First-principles data

formula, space group, theory, volume per atom [Å^3/atom]
Cu2ScGaO4, "P-3m1, #164", PBE+U, 12.3